Simulation summary

[PBE] TaGe2, (0001) film, about 9 Å thick: average DOS within approximately ±0.2 eV of the Fermi level = 0.678 states/eV per atom
[PET-OMat-S+D3(BJ) (machine-learned potential)] B4Sb3P in P-43m, no. 215: mean atomic volume = 16.0 Å^3/atom
[optB88-vdW] ScAl2InN4 in Cmmm, no. 65: formation energy per atom = -1.22 eV/atom
[PBE] PtCu in R-3m, no. 166: average DOS within approximately ±0.2 eV of the Fermi level = 0.506 states/eV per atom, ⟨vF⟩ = 6.554 10⁵ m/s